| Compound | Symmetry | System | Functional | Remark | Result |
|---|---|---|---|---|---|
| MgCdZn2O4 | P3m1 | - | PBEsol | without LO-TO splitting | highest phonon wavenumber at q = 0 (without LO–TO splitting) 582 cm^-1 |
| Cu2Ni | Cmcm | on the lattice of Cu2Al | BEEF-vdW | - | DOS within ~0.2 eV of E$_F$ 0.570 states/eV per atom |